{"formula": "transition state for the gas-phase protolysis reaction WOF2I2 + HI → WOFI3 + HF", "case": "on the singlet surface", "xc": "ωB97X-D3(BJ)", "interatomic distance R(W-F) of the cleaving bond [Å]": 2.07, "order of the breaking tungsten-fluorine bond from Mayer analysis": 0.56, "interatomic distance R(H-I) of the cleaving bond [Å]": 1.72, "order of the breaking hydrogen-iodine bond from Mayer analysis": 0.73, "incipient W–I bond distance [Å]": 2.94, "Mayer's bond order for the nascent tungsten-iodine bond": 0.47}
{"formula": "the gas-phase ligand exchange WOF4 + GeH4 → WH(O)F3 + GeH3F", "xc": "ωB97X-D3(BJ)", "length of the reacting W–F bond in the first reactant [Å]": 1.85, "Mayer bond order of the reacting W-F bond in the first reactant": 1.02, "net charge on the W atom in reactant 1 by Hirshfeld partitioning [e]": 1.01, "Ge–H bond length (reacting bond, second reactant) [Å]": 1.53, "Mayer bond order in reactant 2 of the Ge–H bond involved in the reaction": 0.96, "Hirshfeld atomic charge q(Ge) in the second reactant [e]": 0.24}